crystal, symmetry, case, functional, remark, result
Zn3Fe4, -, "film with its surfaces parallel to the (001) planes, parent-cubic {100} orientation, thickness of about 10 Å, with replacement of the outermost zinc by indium", SCAN+rVV10, -, density of states N(E) averaged over approximately EF ± 0.2 eV 0.682 states/eV per atom; spin polarization ratio near the Fermi energy -40.50 %; largest atomic spin magnetic moment 2.556 μ_B
Ag3Co4Ir(11-20) surface, P3m1, 5.3 Å thick film, BLYP, -, density of states N(E) averaged over approximately EF ± 0.2 eV 0.909 states/eV per atom; spin polarization ratio near the Fermi energy -41.38 %; largest atomic spin magnetic moment 1.885 μ_B
Ni2FeMn, R3m, -, HSE06, doubtful: the result may owe much to the strain of another method's geometry, density of states N(E) averaged over approximately EF ± 0.2 eV 0.308 states/eV per atom; spin polarization ratio near the Fermi energy -35.57 %; largest atomic spin magnetic moment 3.502 μ_B
Hf5C4N, -, "(100) film, about 11 Å thick ({310} on the underlying cubic axes), with B for the outermost C", r2SCAN, -, density of states N(E) averaged over approximately EF ± 0.2 eV 0.232 states/eV per atom
Nb5S2(110) surface, I4/mmm, 9.5 Å thick film, r²SCAN+rVV10, -, density of states N(E) averaged over approximately EF ± 0.2 eV 0.699 states/eV per atom
AgPt4, -, "film with its surfaces parallel to the (101) planes, parent-cubic {531} orientation, thickness of about 10 Å, with replacement of the outermost platinum by nickel", r2SCAN, -, density of states N(E) averaged over approximately EF ± 0.2 eV 0.865 states/eV per atom; spin polarization ratio near the Fermi energy -5.56 %; largest atomic spin magnetic moment 1.128 μ_B
Nb2CoAl3, -, "(10-10) film, about 13 Å thick (on the ordered crystal's own axes), with Ru for the outermost Al", r2SCAN, -, density of states N(E) averaged over approximately EF ± 0.2 eV 0.893 states/eV per atom
Zn4Pt5Fe, P4/mmm, -, PBEsol, -, density of states N(E) averaged over approximately EF ± 0.2 eV 0.371 states/eV per atom; spin polarization ratio near the Fermi energy -32.12 %; largest atomic spin magnetic moment 3.036 μ_B